At the rev-vdW-DF2 level, BCl2 adsorbed on Mo(110) precovered with 23.2 B per nm² (1.12 nm² cell) shows a nearest-neighbour distance from adsorbate B to surface B of 1.73 angstrom and a largest Cl-B bond length inside the adsorbate of 1.77 angstrom. At the rev-vdW-DF2 level, BCl adsorbed on the Ru(0001) surface precovered with 23.6 × 10^14 B atoms/cm² (1.02 nm² cell) (remark: the surface itself rearranges; the layer has a lower arrangement that the search missed; the search may have missed a lower arrangement of the layer) shows a nearest-neighbour distance from adsorbate B to surface B of 1.68 angstrom and an intra-adsorbate B–Cl bond length of 1.77 angstrom.